Simulation summary

We ran rev-vdW-DF2 on Al(N(CH3)2)(Cp)_ads → Al(Cp)_ads + N(CH3)2_ads on NiAl(110) (Al/Ni termination, Cp = cyclopentadienyl) (remark: this method puts whole depositions too far uphill) and found that its reaction energy with each species adsorbed separately is 0.38 eV.

We ran r2SCAN+rVV10 on a single V adatom on free-standing monolayer h-BN with a six-atom ring vacancy (where it lands) (remark: this method missed its lab check) and found that its distance of the atom from the monolayer mid-plane is 0.06 angstrom.

We ran PBEsol ΔSCF on r2SCAN geometries on a defect pair of oxygen substituting for nitrogen and magnesium substituting for aluminum in wurtzite aluminum nitride [P63mc] (charge 0, atom: N with 3 Al at 1.84 to 1.85 Å and 1 Mg at 2.00 Å, 2.0 Å from the defect) (remark: such values missed their lab check) and found that its N 1s binding energy shift with respect to the pristine bulk is -0.64 eV.

When gaseous GeClBr3 (name: tribromochlorogermane) is calculated with CCSD(T)//ωB97X-D3(BJ), the VIE is 10.94 eV.

When a Zn atom (bonded to 2 C, and to 2 O of the surface) of intact adsorbed ZnEt2 on pristine monoclinic HfO2(-111) (coverage 0.76 per nm²) is calculated with r2SCAN on r2SCAN+rVV10 geometries, the atoms-in-molecules (AIM) charge on Zn in the ground state is 0.94 e, the final-state partial charge on Zn from Bader analysis, including the charge of the core hole is 1.50 e and the screening electrons gained by the adsorbate with the core hole (Bader count, which overstates charge transfer) is 0.20.

We ran r2SCAN+rVV10//rev-vdW-DF2 on the elementary step SiFI2* → SiI2* + F* at the Co/Si-terminated (100) surface of CoSi (remark: the same calculation in rev-vdW-DF2 missed its lab check; the slab's lower magnetic state isn't used) and found that its activation energy from the adsorbed reactant is 1.74 eV.

When the fcc Cu(111) / 4 atomic planes of fcc Ir(111) / fcc Cu(111) junction (listed from the bottom up, matched at 13:12:13 surface cells, strained by up to 2.1%, each crystal's close-packed rows turned from the last one's by 16° then 16°, the two leads aligned) is calculated with DFT-r2SCAN (remark: an idealized interface), the interlayer spacing at the Ir/top Cu interface is 2.15 angstrom and the minimum Ir–Cu distance between the Ir and the top Cu is 2.56 angstrom.

We ran a collision-limit estimate on PBE0-D3(BJ) on the gas-phase reaction Ru(guan)3 → Ru(guan)2 + guan (guan: N,N'-diisopropyl-2-dimethylamidoguanidinato) (remark: not checked against measurements) and found that its log₁₀ of the upper-bound high-pressure-limit rate coefficient in s⁻¹ at 200 °C is -3.9, its log₁₀ of the upper-bound high-pressure-limit rate coefficient in s⁻¹ at 300 °C is 0.7 and its log₁₀ of the upper-bound high-pressure-limit rate coefficient in s⁻¹ at 400 °C is 4.0.

We ran HSE06 (partly with r2SCAN force constants) + T-matrix and Boltzmann transport on Cr on Ga's site in wurtzite GaN [P63mc] (charge +1, 2 unpaired electrons, no free-carrier scattering, 1e20 defects/cm³, averaged over directions) (remark: the same calculation in r2SCAN missed its lab check on dopants that give free carriers; the defect's scattering is probably a little low; leaves out scattering by the defect's spin or reorientation; the change in the bonds probably reaches beyond the atoms calculated; from a small supercell, whose images affect the defect strongly) and found that its lattice thermal conductivity κL at 200 K is 314 W/(m K), its lattice thermal conductivity κL at 400 K is 138 W/(m K) and its lattice thermal conductivity κL at 600 K is 90.0 W/(m K).

When N at the W(001)/TiN(001) coincidence interface (one solute atom per 0.80 nm², matched at 8:9 surface cells, rotated by 45°, TiN strained by -0.2% and -0.2%) is calculated with DFT-PBEsol (remark: the same calculation in r2SCAN missed its lab check; an idealized interface, with no sites tried inside the TiN), the effect of solute on work of separation, per solute atom, Rice-Wang (positive = cohesion-enhancing, negative = embrittling), TiN-side fracture surface carrying the solute is 3.07 eV.

When H3PO4-assisted hydrolysis of the Si–N bond in the silicon nitride cluster model Si(OH)2F-NHSiH3 in aqueous solution (3 further explicit waters, etchant at 1 mol/L, associative path) is calculated with LC-ωPBE-D3(BJ)/SMD//B3LYP-D4 (remark: this method missed its lab check), the ΔG‡ of TS4 (Si–N bond scission) measured from the separated reactants at 25 °C is 20.5 kJ mol⁻¹ and the Gibbs free energy of the product complex relative to the separated reactants at 25 °C is -21.1 kJ mol⁻¹.

When silicon substituting for aluminum in Al3Ni2 [P-3m1] (the 2d Al site) is calculated with RPBE (remark: not checked against measurements), the formation energy relative to the most stable Si site in the extreme Ni-rich limit, where a native defect has zero formation energy is 0.03 eV, the formation energy relative to the most stable Si site in the extreme Al-rich limit, where a native defect has zero formation energy is 0.09 eV and the defect formation energy relative to the lowest-energy Si site, with chemical potentials halfway between their extremes is 0.03 eV.

When Be-doped layered hexagonal ZnO (16.7% of cation sites, layers held flat) (stress-free, one quasi-random Zn40Be8O48 cell) is calculated with r2SCAN+rVV10, the effective coordination number of Zn is 4.0, the mean interatomic distance from Zn to its bonded neighbors is 1.984 angstrom, the effective coordination number of Be is 3.0, the mean interatomic distance from Be to its bonded neighbors is 1.618 angstrom, the effective coordination number of O is 3.1 and the mean interatomic distance from O to its bonded neighbors is 1.852 angstrom.

We ran PBE0-D3(BJ)//ωB97X-D3(BJ) on the gas-phase dissociative electron attachment e⁻ + Si(SiH3)Cl3 → SiCl3⁻ + SiH3 (remark: not checked against measurements) and found that its thermochemical reaction threshold ΔE(0 K) is 0.41 eV.

When a defect pair of the oxygen interstitial and a silicon-on-nitrogen antisite in beta-silicon nitride (in its lowest form at each charge) is calculated with DFT-r2SCAN (remark: not checked against measurements), the E(-/3-) - E_VBM is 4.20 eV, the pressure coefficient of the (-1/-3) charge transition level with respect to the valence band edge is -17 meV/GPa and the d[EC − ε(-1/-3)]/dP is 32 meV/GPa.

We ran PBE0-D3(BJ)//ωB97X-D3(BJ) on CF3⁻ formation from Si(CF3)Cl3 by gas-phase DEA with loss of neutral SiCl3 (remark: not checked against measurements) and found that its thermochemical reaction threshold ΔE(0 K) is 1.87 eV.

When B33 NiZr [Cmcm] (r2SCAN structure, axes a < c < b) is calculated with DFT-HSE06 (remark: the lattice has imaginary phonons at 295 K in one or more functionals), the Fermi velocity averaged over the Fermi surface is 5.31 ×10⁵ m/s.

We ran DFT (LDA) on tetragonal (P42/nmc) ZrO2 with uncompensated vacancies on 3.12% of the O sites (stress-free, Zr32O62 cell) (remark: not checked against measurements) and found that its direction-averaged optical permittivity is 6.28.

We ran r2SCAN+rVV10 on rev-vdW-DF2 geometries on an ordered monolayer of the alkyne C8H6 (R-C≡CH → RCC* + ½ H2, R = phenyl) on Cu(111) (clean surface) (3.64 molecules per nm², 1 per cell) (remark: this kind of calculation missed its lab check; such changes were mostly too negative) and found that its work-function modification Δϕ due to the coating is -1.64 eV.

We ran PBE0-D3(BJ) on the gas-phase reaction ZrBr4 + NH3 → ZrBr3(NH2) + HBr (remark: not checked against measurements) and found that its reaction enthalpy ΔHr at T = 298 K is 80.4 kJ mol⁻¹ and its ΔS_rxn at 298 K and 1 bar is 36 J/(mol K).

When a Zn atom (neighbours O at 1.98, 2.08, 2.09 and 2.16 Å; nearest metal Zn at 2.75 Å; 1.79 Å from the defect) at an O vacancy (charge +1; the missing O was bonded to 2 Ga and 1 Zn; nearest metals Ga at 1.6 Å, Zn at 1.8 Å, Ga at 2.0 Å, Ga at 3.3 Å and Ga at 3.4 Å) in amorphous In-Ga-Zn oxide (In:Ga:Zn = 1:1:4) is calculated with LAK on r2SCAN geometries (remark: not checked against measurements; a learned potential made the glass; it may ionize in a larger cell; the isotropic part lacks core polarization; this form is never the stable one in HSE06), the isotropic ⁶⁷Zn hyperfine coupling constant is 82.0 MHz, the principal ⁶⁷Zn hyperfine coupling constant of smallest magnitude is 74.0 MHz, the principal value of A(⁶⁷Zn) with the second-largest magnitude is 79.0 MHz and the ⁶⁷Zn hyperfine tensor eigenvalue of greatest magnitude is 91.0 MHz.

When the gas-phase reaction PMe2Cl → PMe2 + Cl is calculated with a collision-limit estimate on ωB97M-V//PBE0-D3(BJ) (remark: not checked against measurements), the log₁₀ of the upper-bound high-pressure-limit rate coefficient in s⁻¹ at 200 °C is -23.0, the log₁₀ of the upper-bound high-pressure-limit rate coefficient in s⁻¹ at 300 °C is -16.0 and the log₁₀ of the upper-bound high-pressure-limit rate coefficient in s⁻¹ at 400 °C is -11.2.

When a free-standing (011) film of 12 cation layers cut from polar orthorhombic (Pca21) Hf0.5Zr0.5O2 (polar axis c, Hf and Zr in alternate planes, bare, faces named by its polarization as cut) is calculated with r2SCAN on r2SCAN+rVV10 geometries (remark: not checked against measurements), the energy of the parent bulk crystal relative to the bulk monoclinic (P21/c) phase is 54.6 meV per cation.

When the reaction HfCl4 → HfCl3* + Cl* at a full inhibitor layer of acetylacetone (enol) (bound by Hacac → C5H7O2* + ½ H2; 3.4 per nm²), less one molecule per cell, on bare TiN(100) (1.78 nm² cell, gas at 10 Pa) is calculated with transition-state theory on rev-vdW-DF2//r2SCAN+rVV10 (remark: not checked against measurements; from a constrained structure, not a true saddle; the rate leaves out the wait in a deeper state, so may be far too fast; the top may be a constrained point on the way into the layer; with estimated vibrations), the log10 of the net turnover frequency in s⁻¹ at 150 °C, neglecting competing reactions is 4.2, the log10 of the net turnover frequency in s⁻¹ at 250 °C, neglecting competing reactions is 4.1 and the log10 of the net turnover frequency in s⁻¹ at 350 °C, neglecting competing reactions is 3.9.